{"compound": "LaY3Sc4O12", "space_group": "Pm, #6", "method": "r²SCAN", "density [g/cm³]": 5.15, "energy above competing phases [meV/atom]": 20, "cohesive energy [eV/atom]": 7.16}
{"compound": "stannite Cu2HgSiTe4", "space_group": "I-42m, #121", "method": "r2SCAN+rVV10", "density [g/cm³]": 6.53, "energy above competing phases [meV/atom]": 0, "cohesive energy [eV/atom]": 3.11, "expt.": "density 6.551 g/cm³ (stannite, 300 K, X-ray)"}
{"compound": "MgZn2-type Na2Ba", "method": "r²SCAN", "density [g/cm³]": 2.15, "energy above competing phases [meV/atom]": -4, "cohesive energy [eV/atom]": 1.42, "states at Fermi level [per eV per atom]": 0.70}
{"compound": "MgGa2GeN4", "space_group": "I-4, #82", "method": "r²SCAN", "density [g/cm³]": 5.27, "energy above competing phases [meV/atom]": 41, "cohesive energy [eV/atom]": 4.46}
{"compound": "EuIrSi3", "space_group": "I4mm, #107", "method": "r²SCAN", "density [g/cm³]": 8.09, "energy above competing phases [meV/atom]": -49, "cohesive energy [eV/atom]": 5.43, "states at Fermi level [per eV per atom]": 0.45}
{"compound": "Na3Sn5", "space_group": "I4/mmm, #139", "method": "r²SCAN", "density [g/cm³]": 5.32, "energy above competing phases [meV/atom]": 94, "cohesive energy [eV/atom]": 2.57, "states at Fermi level [per eV per atom]": 0.43}
{"compound": "Ti6ON2", "space_group": "P42/mnm, #136", "method": "r²SCAN", "density [g/cm³]": 4.99, "energy above competing phases [meV/atom]": 11, "cohesive energy [eV/atom]": 6.13, "states at Fermi level [per eV per atom]": 0.41}
{"compound": "V13Re2", "space_group": "P-1, #2", "method": "r²SCAN", "density [g/cm³]": 8.55, "energy above competing phases [meV/atom]": 4, "cohesive energy [eV/atom]": 5.22, "states at Fermi level [per eV per atom]": 1.21}